Computed values

crystal; case; functional; remark; log10 of the uptake rate on Ru(0001) over that on SiO2 (150 °C); log10 of the uptake rate on Ru(0001) over that on SiO2 (250 °C)
clean ruthenium (0001) versus OH-terminated amorphous SiO2 (4.1 OH/nm²); "initial uptake of tetrakis(dimethylamido)titanium after the inhibitor acetic acid (100 Pa; a layer with a one-molecule gap in each cell wherever it stays), precursor gas at 10 Pa"; transition-state theory on r2SCAN+rVV10 (no better than guessing on published processes); "this method missed its lab check on sticking probabilities; first steps on ideal surfaces, not a film's selectivity; one patch of a glass that a learned potential made; the slab has a lower form; this approach missed its lab check on selectivity; uptake on Ru(0001) is rough; uptake on SiO2 is rough"; -15.8; -13.2